Calculated properties

Compound & Theory & Remark & Thermal conductivity (Allen-Feldman, 300 K) [W/m-K] & Thermal diffusivity α at 300 K [mm²/s] \\
\hline
amorphous Al-Si-O-N (cation ratio Al:Si = 54:46, N/(N+O) = 0.49) & r2SCAN+rVV10 & a learned potential made the glass; this method failed its lab check; its conductivities tend to be low & 1.30 & 0.597 \\